Computed values

- gaseous Sn(OMe)4⁺, doublet, cation of: tetramethoxotin: ωB97X-D3(BJ) shortest center-to-ligand Sn-O distance 1.900 Å, longest centre–ligand distance r_max(Sn–O) 2.190 Å, smallest O–Sn–O valence angle 95 °, maximum bond angle θ(O-Sn-O) 120 °
- gaseous Sn(OH)(acac)⁺, doublet, cation of: (acetylacetonato)(hydroxo)tin: ωB97X-D3(BJ) shortest center-to-ligand Sn-O distance 1.983 Å, longest centre–ligand distance r_max(Sn–O) 2.264 Å, smallest O–Sn–O valence angle 77 °, maximum bond angle θ(O-Sn-O) 82 °
- gaseous Sn(OAc)2⁻, doublet, rearranged, anion of: bis(acetato)tin: ωB97X-D3(BJ) minimum Sn-O distance 2.181 Å
- gaseous Sn(OAc)2⁺, doublet, cation of: bis(acetato)tin: ωB97X-D3(BJ) shortest center-to-ligand Sn-O distance 2.086 Å, longest centre–ligand distance r_max(Sn–O) 2.147 Å, smallest O–Sn–O valence angle 62 °, maximum bond angle θ(O-Sn-O) 147 °